amorphous InGaZnO4 (cooled at 270 K/ps), O atom (bonded to 2 Ga; to 1 In and 2 Ga without the defect; 3.45 Å from the defect) at an O vacancy (charge +2; the missing O was bonded to 1 In and 2 Zn; nearest metals Zn at 2.6 Å, Zn at 2.7 Å, In at 3.1 Å, Zn at 3.5 Å and Ga at 3.6 Å); LAK on r²SCAN geometries (remark: such values missed their lab check; a learned potential made the glass; includes a lasting rearrangement of the glass); oxygen-17 quadrupolar coupling C_Q 3.82 MHz